Relaxed structures from a DFT study of interstitial He at the Si core of the basal 30° Shockley partial in SiC (P63mc)

They can include metastable forms and reference structures, such as a clean host or a free molecule. Learned potentials proposed many of the starting structures, and made any amorphous part.

The defect in the dipole's cell (C448HeSi448, charge -2), relaxed in r2SCAN:
897
Lattice="19.1785 -20.1684 -0.681 18.2296 20.1684 0.7312 0 0 12.3107" pbc="T T T"
Si 11.866 0.266 0.043
Si 20.812 -2.199 0.13
C 15.394 -0.33 0.085
C 17.27 -17.956 0.193
Si 20.835 -17.332 0.194
C 20.895 -5.354 0.242
Si 19.103 -4.73 0.229
C 19.048 -2.835 0.157
C 24.428 -2.799 0.182
Si 15.49 -2.219 0.193
Si 26.204 -2.133 0.19
C 15.554 -15.433 0.291
C 20.89 -15.441 0.252
Si 19.117 -14.812 0.265
C 19.146 -12.913 0.301
C 24.506 -12.926 0.322
Si 15.59 -12.29 0.333
Si 20.93 -12.292 0.3
C 15.594 -10.403 0.329
C 20.934 -10.397 0.307
Si 17.371 -9.774 0.306
Si 22.715 -9.764 0.326
C 17.362 -7.879 0.286
C 22.705 -7.861 0.317
Si 15.582 -7.262 0.3
Si 20.918 -7.245 0.284
C 15.562 -5.376 0.272
Si 13.781 -4.756 0.311
Si 24.472 -4.696 0.278
C 13.742 -2.864 0.275
Si 10.248 -2.316 0.334
C 13.81 -12.903 0.371
C 10.258 -10.391 0.429
C 26.289 -10.402 0.387
Si 12.038 -9.775 0.378
C 12.033 -7.892 0.357
Si 10.253 -7.285 0.417
Si 26.284 -7.212 0.393
C 10.249 -5.414 0.42
C 26.279 -5.3 0.36
Si 28.071 -9.768 0.453
C 28.066 -7.855 0.478
Si 8.478 -4.784 0.493
Si 29.894 -4.697 0.548
C 8.486 -2.906 0.532
C 31.672 -5.351 0.599
C 29.937 -2.8 0.611
Si 4.997 -2.219 0.647
Si 8.663 0.251 0.588
C 3.219 -2.846 0.662
Si 31.753 -2.188 0.695
C 5.073 -0.328 0.743
C 31.876 -0.296 0.843
Si 3.324 0.317 0.772
Si 35.422 0.326 0.839
Si 30.14 0.35 0.919
C 3.426 2.203 0.87
Si 7.048 2.787 0.933
C 8.848 2.116 0.984
C 30.2 2.246 1.028
Si 33.742 2.846 0.965
C 7.092 4.686 0.997
Si 5.303 5.336 0.967
Si 7.113 7.859 1.046
Si 28.481 2.975 1.139
Si 10.696 5.296 1.122
Si 32.022 5.372 1.075
C 10.692 7.212 1.128
C 28.49 4.83 1.163
Si 26.711 5.42 1.239
C 26.71 7.298 1.232
Si 12.472 7.852 1.208
Si 28.491 7.903 1.175
C 12.465 9.753 1.217
Si 24.927 10.399 1.227
C 24.928 12.28 1.221
Si 12.471 12.924 1.249
C 24.989 2.257 1.303
Si 12.521 2.786 1.349
C 12.497 4.684 1.257
C 23.179 4.755 1.319
Si 16.076 5.349 1.326
Si 21.403 5.373 1.34
C 16.053 7.245 1.284
C 21.384 7.265 1.308
Si 17.828 7.876 1.304
Si 23.154 7.897 1.284
C 17.818 9.764 1.291
C 23.15 9.776 1.265
Si 14.248 10.39 1.261
Si 19.596 10.399 1.291
C 14.252 12.29 1.281
C 19.603 12.292 1.297
Si 17.827 12.916 1.306
Si 23.158 12.909 1.267
C 17.852 14.804 1.338
C 23.173 14.791 1.298
Si 16.08 15.439 1.339
Si 21.409 15.432 1.334
Si 25.046 0.357 1.407
C 14.339 2.19 1.417
C 19.703 2.216 1.423
Si 17.915 2.837 1.422
Si 23.218 2.868 1.364
C 17.864 4.726 1.356
C 16.132 17.333 1.401
Si 17.922 17.967 1.416
C 23.321 -0.298 1.508
Si 19.803 0.321 1.53
C 18.002 19.859 1.494
C 18.056 -0.322 1.572
Si 14.45 0.298 1.597
C 19.932 -17.959 1.719
Si 18.167 -17.328 1.74
C 16.393 -2.847 1.732
C 21.722 -2.824 1.691
Si 18.148 -2.21 1.685
Si 23.489 -2.18 1.68
C 12.662 -0.352 1.691
C 18.218 -15.438 1.798
Si 16.45 -14.809 1.83
Si 21.794 -14.818 1.801
C 21.824 -12.915 1.838
Si 18.257 -12.292 1.843
C 18.262 -10.401 1.844
Si 20.04 -9.769 1.842
C 14.694 -7.881 1.848
C 20.03 -7.871 1.826
Si 18.247 -7.254 1.817
C 18.225 -5.365 1.781
C 23.579 -5.337 1.818
Si 16.44 -4.74 1.793
Si 21.779 -4.719 1.774
C 27.202 -2.724 1.812
Si 12.828 -2.233 1.806
C 16.476 -12.912 1.864
Si 12.929 -12.277 1.919
Si 23.609 -12.296 1.858
C 12.929 -10.398 1.909
C 23.611 -10.396 1.872
Si 14.704 -9.773 1.87
Si 25.394 -9.761 1.916
C 25.387 -7.849 1.921
Si 12.913 -7.267 1.884
Si 23.596 -7.233 1.861
C 12.894 -5.38 1.867
Si 11.113 -4.758 1.942
Si 27.19 -4.657 1.905
C 11.067 -2.832 1.949
Si 9.365 -9.775 1.976
C 9.362 -7.899 1.961
Si 7.589 -7.276 2.02
Si 28.965 -7.223 2.036
C 7.597 -5.401 2.043
C 28.974 -5.318 2.055
Si 5.837 -4.749 2.102
Si 7.663 -2.256 2.114
Si 29.048 -2.152 2.15
Si 32.581 -4.721 2.162
C 5.875 -2.857 2.16
C 32.631 -2.825 2.232
Si 2.347 -2.205 2.213
C 7.825 -0.367 2.191
Si 34.432 -2.198 2.268
C 2.419 -0.314 2.289
Si 0.667 0.323 2.314
Si 6.022 0.291 2.271
Si 27.611 0.563 2.293
C 34.52 -0.306 2.367
Si 32.763 0.334 2.406
C 6.126 2.176 2.439
Si 4.343 2.821 2.427
C 29.255 -0.279 2.46
C 32.844 2.22 2.499
C 4.397 4.715 2.489
Si 9.779 2.728 2.613
Si 31.094 2.862 2.57
C 9.792 4.647 2.626
C 31.126 4.751 2.619
Si 8 5.309 2.561
C 8.011 7.223 2.591
C 27.612 2.37 2.699
Si 29.373 5.415 2.696
C 29.379 7.295 2.707
Si 9.793 7.849 2.657
C 9.788 9.756 2.681
Si 11.569 10.393 2.746
Si 25.847 2.919 2.816
C 25.825 4.792 2.795
Si 13.394 5.328 2.798
Si 24.054 5.397 2.842
C 13.376 7.231 2.762
C 18.721 7.255 2.849
C 24.043 7.282 2.82
Si 15.154 7.865 2.811
Si 20.494 7.884 2.845
Si 25.82 7.902 2.777
C 15.144 9.758 2.806
C 20.486 9.77 2.828
C 25.816 9.777 2.758
Si 16.925 10.395 2.828
Si 22.262 10.403 2.808
C 11.569 12.3 2.773
C 16.931 12.29 2.84
C 22.267 12.29 2.809
Si 15.152 12.916 2.83
Si 20.494 12.916 2.837
C 26.004 -0.244 2.926
C 11.607 2.136 2.89
C 22.354 2.231 2.924
Si 15.236 2.824 2.945
Si 20.575 2.848 2.947
C 15.191 4.713 2.865
C 20.526 4.736 2.891
Si 18.745 5.36 2.888
C 15.177 14.807 2.863
C 20.516 14.8 2.868
Si 18.748 15.437 2.886
C 18.794 17.329 2.944
Si 22.442 0.335 3.037
C 17.036 2.206 2.97
C 15.403 -0.334 3.129
C 20.696 -0.311 3.089
Si 17.148 0.311 3.086
C 19.048 -2.834 3.239
Si 20.812 -2.199 3.212
C 17.27 -17.956 3.27
Si 20.836 -17.333 3.269
C 20.891 -15.441 3.329
Si 19.117 -14.812 3.342
C 15.563 -5.376 3.346
C 20.895 -5.354 3.322
Si 19.103 -4.729 3.309
C 13.742 -2.868 3.332
C 24.428 -2.796 3.254
Si 15.49 -2.222 3.258
Si 26.202 -2.134 3.257
Si 11.79 0.256 3.292
C 15.555 -15.433 3.368
C 13.811 -12.903 3.448
C 19.146 -12.913 3.378
C 24.504 -12.923 3.4
Si 15.59 -12.291 3.409
Si 20.93 -12.292 3.377
C 15.594 -10.403 3.404
C 20.934 -10.398 3.384
Si 17.371 -9.774 3.383
Si 22.715 -9.765 3.404
C 12.033 -7.893 3.434
C 17.362 -7.879 3.362
C 22.705 -7.862 3.396
Si 15.583 -7.262 3.377
Si 20.918 -7.246 3.363
C 26.279 -5.302 3.436
Si 13.782 -4.758 3.384
Si 24.474 -4.697 3.355
C 10.257 -10.39 3.506
C 26.289 -10.403 3.464
Si 12.038 -9.776 3.454
Si 28.071 -9.768 3.53
Si 10.252 -7.287 3.485
Si 26.284 -7.213 3.469
C 10.247 -5.416 3.491
C 28.066 -7.856 3.555
Si 8.475 -4.79 3.582
Si 29.892 -4.698 3.631
C 8.474 -2.918 3.642
Si 10.227 -2.315 3.595
C 31.671 -5.35 3.678
C 3.219 -2.845 3.734
C 29.935 -2.799 3.703
Si 4.998 -2.218 3.716
Si 31.75 -2.184 3.78
C 5.081 -0.326 3.786
Si 3.327 0.316 3.83
Si 8.591 0.265 3.836
C 31.86 -0.293 3.938
Si 35.424 0.326 3.916
C 3.428 2.203 3.945
Si 30.106 0.358 4.024
Si 7.034 2.804 4.019
Si 33.742 2.846 4.042
Si 5.3 5.341 4.045
C 8.813 2.14 4.08
C 30.204 2.243 4.114
C 7.084 4.697 4.076
Si 7.113 7.859 4.124
He 27.688 -0.676 4.18
C 10.217 -0.506 4.156
Si 28.475 2.923 4.227
C 28.485 4.8 4.244
Si 10.697 5.297 4.197
Si 32.023 5.372 4.152
C 10.693 7.212 4.204
C 12.503 4.689 4.328
Si 26.714 5.412 4.317
C 26.711 7.293 4.31
Si 12.473 7.852 4.285
Si 28.49 7.904 4.253
C 12.466 9.753 4.294
C 23.15 9.776 4.342
Si 14.248 10.39 4.339
Si 24.927 10.4 4.304
C 24.928 12.281 4.298
Si 12.471 12.924 4.327
Si 23.158 12.91 4.343
C 24.998 2.262 4.383
Si 12.534 2.796 4.42
Si 23.225 2.866 4.441
C 17.863 4.725 4.434
C 23.181 4.754 4.396
Si 16.075 5.347 4.404
Si 21.405 5.372 4.417
C 16.052 7.244 4.362
C 21.384 7.264 4.386
Si 17.828 7.875 4.382
Si 23.155 7.896 4.361
C 17.818 9.764 4.369
Si 19.596 10.399 4.369
C 14.252 12.29 4.359
C 19.603 12.291 4.375
Si 17.827 12.916 4.384
C 17.852 14.803 4.416
C 23.173 14.791 4.371
Si 16.081 15.439 4.416
Si 21.409 15.432 4.409
Si 25.113 0.37 4.473
C 14.355 2.191 4.489
C 19.702 2.215 4.501
Si 17.913 2.835 4.501
C 16.133 17.332 4.478
Si 17.922 17.967 4.493
C 23.363 -0.29 4.579
Si 19.795 0.32 4.61
C 18.003 19.859 4.572
C 12.847 -0.368 4.748
C 18.04 -0.32 4.653
Si 14.535 0.298 4.66
C 19.934 -17.96 4.796
Si 18.168 -17.33 4.818
C 16.382 -2.843 4.811
C 21.731 -2.82 4.769
Si 18.142 -2.209 4.764
Si 23.502 -2.175 4.76
C 18.218 -15.439 4.875
Si 16.45 -14.809 4.908
Si 21.791 -14.814 4.88
C 16.476 -12.912 4.942
C 21.822 -12.913 4.916
Si 18.257 -12.292 4.921
Si 23.609 -12.296 4.936
C 18.261 -10.401 4.922
Si 14.709 -9.779 4.948
Si 20.04 -9.77 4.92
C 14.705 -7.894 4.925
C 20.029 -7.871 4.904
Si 18.246 -7.254 4.895
Si 23.597 -7.232 4.938
C 12.927 -5.419 4.944
C 18.221 -5.364 4.859
C 23.581 -5.336 4.895
Si 16.436 -4.738 4.871
Si 21.783 -4.717 4.852
C 27.193 -2.759 4.902
Si 12.873 -2.261 4.88
Si 12.929 -12.277 4.996
C 12.929 -10.396 4.987
C 23.611 -10.395 4.95
Si 25.394 -9.761 4.994
C 9.364 -7.891 5.04
C 25.388 -7.848 4.999
Si 12.93 -7.287 4.961
Si 11.153 -4.837 5.016
Si 27.186 -4.666 4.988
C 11.167 -3.008 5.018
Si 9.367 -9.771 5.054
Si 7.587 -7.277 5.099
Si 28.966 -7.227 5.114
C 7.589 -5.406 5.123
C 28.974 -5.325 5.135
Si 5.827 -4.755 5.181
Si 32.583 -4.723 5.239
C 5.842 -2.87 5.239
Si 7.6 -2.249 5.195
C 32.638 -2.829 5.308
Si 2.354 -2.206 5.29
Si 29.045 -2.162 5.258
Si 34.436 -2.198 5.344
C 7.613 -0.358 5.29
C 2.437 -0.314 5.365
C 34.529 -0.307 5.441
Si 0.675 0.322 5.391
Si 5.926 0.307 5.363
Si 32.778 0.334 5.477
C 6.102 2.189 5.52
Si 4.332 2.832 5.506
C 29.21 -0.258 5.578
C 32.849 2.221 5.577
Si 31.099 2.865 5.647
C 4.391 4.722 5.567
Si 8.002 5.309 5.637
Si 9.797 2.742 5.681
C 9.798 4.654 5.702
C 31.128 4.753 5.696
C 8.011 7.223 5.669
Si 9.794 7.848 5.734
C 27.596 2.371 5.783
Si 29.375 5.417 5.764
C 13.375 7.229 5.841
C 29.38 7.296 5.78
C 9.788 9.755 5.759
C 25.817 9.778 5.835
Si 11.57 10.392 5.824
C 10.243 -0.515 5.895
C 11.637 2.154 5.949
Si 25.841 2.926 5.896
C 15.189 4.713 5.946
C 25.823 4.796 5.875
Si 13.391 5.325 5.879
Si 24.053 5.398 5.92
C 18.722 7.254 5.927
C 24.043 7.283 5.898
Si 15.153 7.864 5.889
Si 20.495 7.884 5.923
Si 25.82 7.903 5.854
C 15.144 9.758 5.884
C 20.486 9.77 5.906
Si 16.925 10.394 5.905
Si 22.263 10.403 5.886
C 11.57 12.298 5.85
C 16.931 12.289 5.918
C 22.268 12.291 5.886
Si 15.153 12.915 5.907
Si 20.495 12.916 5.914
C 15.179 14.805 5.94
C 20.518 14.801 5.945
C 25.969 -0.284 6.027
C 22.359 2.23 6.001
Si 15.233 2.823 6.026
Si 20.578 2.847 6.024
C 20.528 4.735 5.968
Si 18.746 5.36 5.965
Si 18.749 15.437 5.964
C 18.798 17.33 6.021
Si 22.458 0.335 6.107
C 17.033 2.206 6.052
C 15.394 -0.33 6.24
C 20.707 -0.311 6.161
Si 11.866 0.266 6.198
Si 17.143 0.312 6.183
Si 27.614 0.561 6.183
C 17.271 -17.956 6.348
Si 20.835 -17.332 6.349
C 19.051 -2.834 6.314
C 24.432 -2.8 6.338
Si 15.49 -2.219 6.348
Si 20.816 -2.199 6.288
Si 26.213 -2.143 6.347
C 15.555 -15.433 6.446
C 20.89 -15.441 6.407
Si 19.116 -14.812 6.42
C 17.362 -7.879 6.441
Si 20.918 -7.245 6.44
C 15.562 -5.376 6.427
C 20.896 -5.353 6.398
Si 19.104 -4.729 6.385
Si 24.474 -4.697 6.434
C 13.742 -2.863 6.431
C 13.81 -12.903 6.526
C 19.146 -12.913 6.456
C 24.506 -12.926 6.477
Si 15.59 -12.291 6.488
Si 20.93 -12.292 6.455
C 15.594 -10.403 6.484
C 20.934 -10.397 6.462
C 26.289 -10.403 6.542
Si 12.038 -9.775 6.533
Si 17.371 -9.773 6.461
Si 22.715 -9.764 6.482
C 12.033 -7.893 6.512
C 22.705 -7.861 6.474
Si 15.582 -7.262 6.455
C 26.279 -5.306 6.519
Si 13.781 -4.756 6.467
Si 10.248 -2.316 6.49
C 10.258 -10.391 6.583
Si 28.071 -9.769 6.608
C 28.066 -7.857 6.634
Si 10.253 -7.285 6.572
Si 26.284 -7.215 6.55
C 10.248 -5.414 6.575
Si 8.478 -4.784 6.649
Si 29.899 -4.706 6.707
C 8.486 -2.906 6.687
Si 8.663 0.251 6.743
C 31.676 -5.355 6.755
C 3.219 -2.846 6.818
C 29.953 -2.813 6.78
Si 4.996 -2.219 6.802
Si 31.764 -2.19 6.856
C 5.073 -0.328 6.898
Si 3.324 0.316 6.927
C 31.899 -0.299 7.008
Si 35.424 0.325 6.994
C 3.426 2.203 7.025
Si 30.171 0.35 7.095
C 8.848 2.116 7.139
Si 7.048 2.787 7.088
Si 33.743 2.846 7.121
Si 5.303 5.336 7.122
C 30.209 2.247 7.192
C 7.092 4.686 7.152
Si 32.022 5.373 7.23
Si 7.113 7.859 7.202
Si 28.488 2.974 7.302
C 28.492 4.829 7.32
Si 10.696 5.296 7.278
C 10.692 7.212 7.284
Si 28.492 7.903 7.33
C 12.497 4.684 7.412
Si 26.713 5.418 7.395
C 16.053 7.245 7.439
C 26.71 7.297 7.388
Si 12.472 7.852 7.363
Si 23.155 7.896 7.439
C 12.466 9.753 7.372
C 17.818 9.764 7.446
C 23.15 9.775 7.42
Si 14.249 10.389 7.416
Si 19.597 10.399 7.446
Si 24.927 10.399 7.382
C 14.254 12.289 7.436
C 24.928 12.28 7.376
Si 12.473 12.921 7.404
Si 23.158 12.909 7.423
C 24.999 2.251 7.464
Si 12.52 2.786 7.504
Si 23.224 2.864 7.521
C 17.865 4.726 7.511
C 23.182 4.752 7.475
Si 16.076 5.349 7.481
Si 21.405 5.371 7.495
C 21.385 7.264 7.464
Si 17.828 7.875 7.459
C 19.603 12.291 7.452
Si 17.827 12.916 7.462
C 17.852 14.803 7.493
C 23.173 14.791 7.453
Si 16.081 15.439 7.494
Si 21.409 15.432 7.49
Si 25.082 0.351 7.576
C 14.339 2.19 7.572
C 19.704 2.216 7.577
Si 17.916 2.837 7.577
C 16.133 17.333 7.556
Si 17.923 17.967 7.571
C 18.003 19.859 7.649
C 18.058 -0.322 7.727
C 23.346 -0.297 7.672
Si 19.805 0.321 7.685
C 21.73 -2.822 7.849
Si 18.149 -2.21 7.841
Si 23.501 -2.181 7.841
C 12.662 -0.352 7.846
Si 14.45 0.298 7.752
C 19.932 -17.959 7.874
Si 18.168 -17.329 7.896
C 18.225 -5.365 7.936
Si 16.441 -4.74 7.948
Si 21.782 -4.718 7.931
C 16.393 -2.847 7.888
C 18.218 -15.438 7.953
Si 16.45 -14.808 7.985
Si 21.794 -14.818 7.956
C 16.476 -12.912 8.019
C 21.824 -12.916 7.993
Si 18.257 -12.292 7.999
Si 23.609 -12.296 8.013
C 18.262 -10.401 7.999
C 23.611 -10.396 8.028
Si 14.704 -9.773 8.026
Si 20.04 -9.769 7.997
C 14.694 -7.881 8.003
C 20.03 -7.871 7.981
Si 12.913 -7.267 8.039
Si 18.247 -7.254 7.973
Si 23.597 -7.231 8.017
C 12.893 -5.38 8.022
C 23.581 -5.334 7.975
C 27.21 -2.723 7.972
Si 12.827 -2.233 7.962
Si 12.929 -12.276 8.075
C 12.929 -10.397 8.065
Si 9.366 -9.775 8.131
Si 25.394 -9.762 8.072
C 9.362 -7.899 8.116
C 25.387 -7.85 8.078
Si 11.113 -4.758 8.098
Si 27.192 -4.657 8.061
C 11.067 -2.832 8.104
Si 7.588 -7.276 8.176
Si 28.965 -7.226 8.191
C 7.597 -5.401 8.198
C 28.976 -5.322 8.211
Si 5.837 -4.749 8.258
Si 32.584 -4.723 8.319
C 5.875 -2.857 8.315
Si 7.663 -2.256 8.269
Si 29.057 -2.157 8.311
C 7.825 -0.367 8.346
C 32.638 -2.828 8.391
Si 2.347 -2.205 8.368
Si 34.436 -2.198 8.425
C 2.42 -0.314 8.444
Si 6.022 0.291 8.427
C 34.529 -0.307 8.526
Si 0.667 0.323 8.469
Si 27.641 0.554 8.52
C 29.279 -0.292 8.628
Si 32.775 0.333 8.567
C 6.126 2.176 8.595
Si 4.343 2.82 8.582
C 4.397 4.714 8.645
C 32.849 2.221 8.657
Si 31.1 2.865 8.729
Si 8 5.309 8.716
C 8.011 7.223 8.746
Si 9.779 2.728 8.768
C 9.792 4.647 8.781
C 31.129 4.754 8.776
Si 9.793 7.848 8.812
C 9.788 9.755 8.837
C 27.62 2.374 8.864
Si 29.376 5.419 8.852
C 13.376 7.23 8.917
C 29.38 7.297 8.862
Si 25.82 7.903 8.932
C 25.816 9.777 8.913
Si 11.57 10.392 8.902
C 11.57 12.299 8.928
C 11.606 2.136 9.045
Si 25.852 2.919 8.976
C 15.19 4.713 9.02
C 20.526 4.736 9.046
C 25.827 4.792 8.951
Si 13.394 5.328 8.953
Si 18.745 5.36 9.043
Si 24.055 5.396 8.998
C 18.721 7.255 9.005
C 24.044 7.282 8.976
Si 15.154 7.865 8.966
Si 20.494 7.884 9
C 15.145 9.758 8.962
C 20.486 9.77 8.983
Si 16.926 10.394 8.983
Si 22.262 10.403 8.963
C 16.932 12.29 8.996
C 22.267 12.29 8.964
Si 15.153 12.915 8.985
Si 20.494 12.916 8.992
C 15.179 14.805 9.018
C 20.516 14.8 9.023
Si 18.748 15.437 9.042
C 26.051 -0.248 9.137
C 17.035 2.206 9.125
C 22.353 2.23 9.078
Si 15.236 2.824 9.1
Si 20.575 2.848 9.102
C 18.795 17.329 9.099
C 20.697 -0.311 9.242
Si 17.146 0.311 9.24
Si 22.445 0.336 9.192
C 15.402 -0.334 9.284
C 17.272 -17.956 9.426
Si 20.836 -17.333 9.425
C 19.049 -2.834 9.394
C 24.448 -2.787 9.414
Si 15.49 -2.222 9.413
Si 20.813 -2.199 9.366
Si 26.237 -2.117 9.433
Si 11.789 0.256 9.447
C 15.556 -15.432 9.524
C 20.891 -15.441 9.485
Si 19.117 -14.812 9.498
C 19.146 -12.913 9.533
Si 20.93 -12.292 9.532
C 20.934 -10.397 9.539
Si 17.371 -9.773 9.538
C 17.362 -7.879 9.517
Si 15.583 -7.262 9.532
Si 20.918 -7.245 9.518
C 15.562 -5.376 9.502
C 20.895 -5.353 9.477
Si 13.782 -4.758 9.539
Si 19.104 -4.729 9.464
Si 24.479 -4.69 9.511
C 13.742 -2.868 9.487
C 13.811 -12.902 9.604
C 24.504 -12.923 9.555
Si 15.591 -12.29 9.564
C 15.594 -10.403 9.559
C 26.289 -10.403 9.62
Si 12.038 -9.775 9.609
Si 22.715 -9.765 9.56
C 12.033 -7.892 9.589
C 22.705 -7.862 9.552
Si 10.252 -7.287 9.64
Si 26.285 -7.212 9.625
C 10.247 -5.416 9.646
C 26.282 -5.3 9.592
C 10.257 -10.389 9.662
Si 28.071 -9.769 9.686
C 28.066 -7.856 9.711
Si 8.475 -4.79 9.737
C 31.673 -5.352 9.833
Si 29.895 -4.701 9.786
C 8.473 -2.917 9.798
Si 10.227 -2.315 9.751
C 3.219 -2.845 9.889
C 29.938 -2.806 9.857
Si 4.998 -2.218 9.871
Si 31.752 -2.185 9.936
C 5.081 -0.327 9.942
Si 3.327 0.316 9.985
Si 8.591 0.265 9.991
C 31.864 -0.293 10.096
Si 35.427 0.326 10.074
C 3.428 2.203 10.1
Si 30.109 0.356 10.172
C 8.813 2.139 10.236
Si 7.034 2.804 10.174
Si 33.744 2.847 10.199
C 7.084 4.697 10.231
Si 5.3 5.341 10.2
C 10.217 -0.506 10.311
C 30.206 2.244 10.27
Si 32.024 5.374 10.308
Si 7.113 7.859 10.279
Si 28.479 2.935 10.384
C 28.488 4.808 10.4
Si 10.697 5.297 10.352
C 10.693 7.212 10.36
Si 12.473 7.852 10.441
Si 28.491 7.906 10.408
C 12.466 9.753 10.45
C 24.993 2.262 10.537
C 12.503 4.689 10.483
Si 26.715 5.415 10.473
C 16.052 7.244 10.517
C 21.384 7.265 10.541
C 26.711 7.296 10.465
Si 17.827 7.875 10.537
Si 23.155 7.896 10.516
C 17.818 9.764 10.524
C 23.15 9.776 10.497
Si 14.249 10.39 10.494
Si 19.597 10.399 10.524
Si 24.927 10.4 10.459
C 14.253 12.29 10.514
C 19.603 12.291 10.53
C 24.928 12.281 10.453
Si 12.472 12.923 10.482
Si 17.827 12.916 10.54
Si 23.158 12.91 10.498
C 23.173 14.791 10.526
Si 25.106 0.37 10.638
C 14.355 2.191 10.644
Si 12.534 2.796 10.575
Si 23.221 2.867 10.595
C 17.863 4.725 10.589
C 23.18 4.755 10.551
Si 16.074 5.347 10.559
Si 21.404 5.373 10.572
C 17.853 14.803 10.572
Si 16.082 15.438 10.572
Si 21.409 15.432 10.565
C 16.134 17.332 10.635
Si 17.924 17.967 10.65
C 23.356 -0.288 10.733
C 19.7 2.216 10.655
Si 17.912 2.835 10.655
C 18.006 19.858 10.729
C 18.037 -0.32 10.806
Si 14.535 0.298 10.815
Si 19.792 0.32 10.762
C 21.732 -2.82 10.924
Si 18.141 -2.209 10.918
Si 23.503 -2.173 10.913
C 12.847 -0.368 10.903
C 19.935 -17.959 10.952
Si 18.169 -17.329 10.974
C 18.219 -15.438 11.031
Si 21.791 -14.814 11.035
C 18.221 -5.364 11.014
C 23.582 -5.334 11.049
Si 16.435 -4.738 11.026
Si 21.783 -4.717 11.007
C 16.382 -2.843 10.966
Si 12.873 -2.261 11.036
Si 16.45 -14.808 11.064
C 16.476 -12.911 11.097
C 21.822 -12.913 11.071
Si 18.257 -12.292 11.076
Si 23.609 -12.296 11.092
C 12.93 -10.396 11.142
C 18.261 -10.401 11.077
C 23.612 -10.395 11.106
Si 14.709 -9.778 11.103
Si 20.04 -9.77 11.075
Si 25.394 -9.761 11.149
C 14.705 -7.893 11.081
C 20.029 -7.872 11.059
Si 12.93 -7.287 11.117
Si 18.245 -7.254 11.05
Si 23.597 -7.231 11.093
C 12.927 -5.419 11.099
Si 27.188 -4.658 11.139
C 27.197 -2.731 11.051
Si 12.93 -12.275 11.152
Si 9.367 -9.771 11.209
C 9.364 -7.891 11.195
C 25.388 -7.847 11.154
Si 11.153 -4.837 11.172
C 11.167 -3.008 11.173
Si 7.587 -7.277 11.255
Si 28.964 -7.225 11.269
C 7.589 -5.406 11.279
C 28.973 -5.322 11.289
Si 5.827 -4.755 11.336
Si 32.583 -4.723 11.395
C 5.842 -2.87 11.394
Si 2.354 -2.206 11.446
Si 7.6 -2.249 11.351
Si 29.024 -2.145 11.383
C 7.614 -0.358 11.446
C 32.637 -2.829 11.464
Si 34.435 -2.198 11.5
C 2.438 -0.314 11.521
Si 0.676 0.322 11.547
Si 5.926 0.307 11.518
C 34.528 -0.306 11.598
Si 32.776 0.335 11.633
C 29.162 -0.262 11.676
C 6.102 2.189 11.676
C 32.849 2.222 11.733
Si 4.332 2.832 11.661
C 4.391 4.722 11.723
Si 9.797 2.742 11.837
Si 31.1 2.866 11.8
Si 8.002 5.309 11.793
C 8.011 7.223 11.824
C 27.588 2.381 11.927
C 9.798 4.654 11.858
C 31.129 4.754 11.851
Si 29.376 5.421 11.92
C 29.381 7.298 11.936
Si 9.794 7.848 11.89
C 9.788 9.755 11.914
Si 25.834 2.932 12.047
C 25.82 4.801 12.029
Si 13.391 5.325 12.034
C 13.375 7.229 11.996
Si 15.153 7.865 12.044
Si 25.82 7.904 12.009
C 15.144 9.758 12.039
C 25.817 9.779 11.991
Si 11.569 10.392 11.979
Si 22.263 10.403 12.041
C 11.569 12.299 12.006
C 22.268 12.291 12.042
C 10.243 -0.515 12.051
C 11.637 2.154 12.104
C 15.189 4.713 12.101
C 20.526 4.736 12.123
Si 18.745 5.36 12.12
Si 24.051 5.401 12.075
C 18.721 7.255 12.082
C 24.042 7.285 12.053
Si 20.494 7.884 12.078
C 20.486 9.77 12.061
Si 16.925 10.394 12.061
C 16.931 12.289 12.073
Si 15.152 12.916 12.063
Si 20.495 12.916 12.07
C 15.179 14.805 12.096
C 20.518 14.801 12.101
Si 18.75 15.437 12.12
C 25.939 -0.283 12.181
C 17.033 2.206 12.207
C 22.353 2.231 12.155
Si 15.233 2.823 12.181
Si 20.574 2.848 12.179
C 18.798 17.33 12.178
C 20.697 -0.312 12.313
Si 17.143 0.311 12.338
Si 22.444 0.336 12.257
Si 27.585 0.561 12.272
